r2SCAN+rVV10 run on FePb2C6N6 (No. 147), free-standing 2D crystal, 2 monolayers finished: ionization energy = 4.57 eV
PBEsol run on lanthanum titanium trioxide (LaTiO3) (No. 12), (001)-oriented surface, 11.7-Å-thick slab finished: ionization energy = 2.62 eV
vdW-DF3-opt1 run on K4BeP2 (No. 166), (11-20)-oriented surface, 13.8-Å-thick slab finished: ionization energy = 2.87 eV
MS-B86bl run on PdSnSe4, free-standing 2D crystal finished: ionization energy = 5.64 eV
HSE06 run on Mn2NiO8, free-standing 2D crystal finished: ionization energy = 9.37 eV
r2SCAN run on HfS2Cl2, I(Cl) center in a sheet, 1 in every 12 substituted finished: ionization energy = 6.30 eV
LDA run on Ga3NP2 (No. 44), (010)-oriented surface, 16.4-Å-thick slab finished: ionization energy = 5.35 eV
TM run on LuYO4, (010)-oriented slab, around 7 Å in thickness, indices relative to the ordered structure's axes, outermost Lu exchanged for La finished: ionization energy = 3.91 eV
HISS run on Li2EuGeS4 (No. 121), (100)-oriented surface, 16.2-Å-thick slab finished: ionization energy = 6.56 eV
rMS-RPBEl run on NaAgCdSe2 (No. 156), (11-20)-oriented surface, 8.7-Å-thick slab finished: ionization energy = 4.86 eV
HISS+SOC run on BaBi2O4 (No. 12), free-standing 2D crystal, 2 monolayers finished: ionization energy = 5.80 eV
HSE06 run on MgBeSe2 (Cm), (010) surface, 7.7 Å film finished: ionization energy = 6.65 eV